First-principles data

Within GGA-PBE, Ge5SiN8 (space group Pm) (+2% uniaxial strain along [001]) is found to have an electron effective mass m* of 0.27 m_e.